First-principles data

crystal & space group & case & method & result \\
\hline
gallium niobium telluride (GaNbTe$_{2}$) & P$\bar{3}$m1, #164 & - & PET-OMAD-S (machine-learned potential) & polycrystalline shear modulus in the Voigt-Reuss-Hill approximation 15.65 GPa; Hill-averaged Young's modulus 41.77 GPa; second-order elastic constant C$_{11}$ 62.14 GPa; second-order elastic constant C$_{12}$ 23.08 GPa; second-order elastic constant C$_{13}$ 38.92 GPa; second-order elastic constant C$_{33}$ 53.36 GPa \\
iron gallium boride (Fe$_{3}$GaB) & Pm$\bar{3}$m, #221 & spins ferromagnetic & PBE & magnetization M 0.90 μB per atom \\